We ran r2SCAN ΔSCF on r2SCAN+rVV10 geometries on an N atom (bonded to 2 C, and to Ti of the surface) of intact adsorbed imidazole on pristine TiN(100) (adsorption density 0.86 nm⁻²) (remark: its lab check passed, but had no case like this) and found that its N 1s BE shift from the substrate line (initial-state part only) is 1.99 eV. We ran r2SCAN ΔSCF on r2SCAN+rVV10 geometries on a surface N atom (bonded to 2 H, and to O of the adsorbate; donating an H bond to N; 0.5 Å above the adsorbate-free surface's top heavy atom) beside reacted atomic O (turned into H2NO (with NH2 from the slab, on Si)) on β-Si3N4(10-10) with 4.5 NH2 and 4.5 NH per nm² (coverage 0.76 per nm²) (remark: its lab check passed, but had no case like this; other products may be lower) and found that its N 1s BE shift from the substrate line (initial-state part only) is 2.33 eV. We ran r2SCAN ΔSCF on r2SCAN+rVV10 geometries on an N atom (bonded to 2 C and Si) of intact adsorbed SiH3(NiPr2) on Ru(0001)-(2×2) with 0.25 ML of O in hcp sites (adsorption density 0.99 nm⁻²) (remark: not checked against measurements; at best metastable, as a reacted form is lower) and found that its initial-state part of the N 1s shift (relative to N bonded to 2 C and Si in gaseous SiH3(NiPr2), after adding the adsorbate-free surface's work function) is 1.40 eV. We ran r2SCAN ΔSCF on r2SCAN+rVV10 geometries on an N atom (in C4H13AlN; bonded to 3 C and Al) of reacted AlH3(NEtMe2) (split into C4H13AlN (on Cu) and H (on Cu)) on adsorbate-free Cu(111) (adsorption density 1.14 nm⁻²) (remark: not checked against measurements; other products may be lower) and found that its initial-state part of the N 1s shift (relative to N bonded to 3 C and Al in gaseous AlH3(NEtMe2), after adding the adsorbate-free surface's work function) is 1.50 eV. When an N atom (bonded to 2 C and Si, and to Ta of the surface) of intact adsorbed SiMe3(NMe2) on distorted cubic TaN(100) without adsorbates (adsorption density 0.65 nm⁻²) is calculated with r2SCAN ΔSCF on r2SCAN+rVV10 geometries (remark: not checked against measurements; the thin slab distorts; the surface is metastable, as it has a lower form; the slab is probably too thin, so it may be 0.4 eV off; at best metastable, as a reacted form is lower), the initial-state N 1s CLS (ref.: N bonded to 2 C and Si in gas-phase DMATMS, work function Φ of the adsorbate-free surface added) is 2.48 eV.